DFT results

* TaTi2C2N (space group P-3m1), neutral point defect V_{Ta}, simulation box of 24 atoms: r2SCAN mean outward NN displacement Δr around the defect 0.052 Å, greatest distance moved by any host atom 0.076 Å
* Ag2Pd6Ge (space group P-62m), neutral point defect Ge_{Ag}, simulation box of 27 atoms: HSE06 N(E) within ~0.4 eV of EF 0.302 states/eV per atom
* BiLaBa (space group I4/mmm): HSE06 (remark: doubtful: it includes the strain energy of another functional's geometry) ΔHf -0.9 eV/atom
* tribarium silicate (space group I4/mcm), point defect Lu_{Ba} (8-fold site), 1/12 substitution: r2SCAN calculated largest spacing between adjacent energy levels near the Fermi level 2.605 eV, calculated energy gap between occupied and unoccupied states 0.740 eV
* (101) InPu surface (space group P4/mmm), film 10.5 angstroms in thickness: BLYP net magnetic moment μ 2.9 Bohr magnetons per atom
* Ir7Al (space group Fm-3m), neutral Ir vacancy (next to 12 Ir), 32-atom cell, Al-rich: rev-vdW-DF2 (remark: doubtful: it includes the strain energy of another functional's geometry) ΔEf 2.2 eV
* Pd2CuAl (space group I4/mmm): LDA N(E) within ~0.4 eV of EF 0.253 states/eV per atom
* ZnIrLa (space group Pnma): r²SCAN+SOC N(E) within ~0.4 eV of EF 0.503 states/eV per atom